Calculated properties

Formula, Symmetry, Theory, Result
Ba2PdAu3Al4, P-4m2, DFT (r2SCAN), interband imaginary permittivity ε″ at 0.5 eV 71; interband imaginary permittivity ε″ at 0.75 eV 54; interband imaginary permittivity ε″ at 1 eV 44; interband imaginary permittivity ε″ at 1.25 eV 28; interband imaginary permittivity ε″ at 1.5 eV 24; interband imaginary permittivity ε″ at 2 eV 14
Y2AlSi3, Fmmm, DFT (r2SCAN), interband imaginary permittivity ε″ at 3 eV 9.7; interband imaginary permittivity ε″ at 5 eV 9.4
Ir3Pd, I4/mmm, DFT (r2SCAN), interband imaginary permittivity ε″ at 0.5 eV 154; interband imaginary permittivity ε″ at 0.75 eV 131; interband imaginary permittivity ε″ at 1 eV 122; interband imaginary permittivity ε″ at 1.25 eV 80; interband imaginary permittivity ε″ at 1.5 eV 54; interband imaginary permittivity ε″ at 2 eV 34
Y2Mg3Ru2, C2/m, DFT (r2SCAN), interband imaginary permittivity ε″ at 3 eV 13; interband imaginary permittivity ε″ at 5 eV 5.7
TiSbTe4, C2/m, r2SCAN+rVV10, interband imaginary permittivity ε″ at 0.5 eV 17; interband imaginary permittivity ε″ at 0.75 eV 20; interband imaginary permittivity ε″ at 1 eV 22; interband imaginary permittivity ε″ at 1.25 eV 20; interband imaginary permittivity ε″ at 1.5 eV 17; interband imaginary permittivity ε″ at 2 eV 12
Zr3PdPtAuZn3, P-6, DFT (r2SCAN), interband imaginary permittivity ε″ at 0.5 eV 81; interband imaginary permittivity ε″ at 0.75 eV 45; interband imaginary permittivity ε″ at 1 eV 25; interband imaginary permittivity ε″ at 1.25 eV 24; interband imaginary permittivity ε″ at 1.5 eV 26; interband imaginary permittivity ε″ at 2 eV 28
Y2ZnIn, P4/mmm, DFT (r2SCAN), interband imaginary permittivity ε″ at 3 eV 15; interband imaginary permittivity ε″ at 5 eV 4.9
MgRuSn, Imma, DFT (r2SCAN), interband imaginary permittivity ε″ at 0.5 eV 76; interband imaginary permittivity ε″ at 0.75 eV 22; interband imaginary permittivity ε″ at 1 eV 11; interband imaginary permittivity ε″ at 1.25 eV 11; interband imaginary permittivity ε″ at 1.5 eV 11; interband imaginary permittivity ε″ at 2 eV 9.2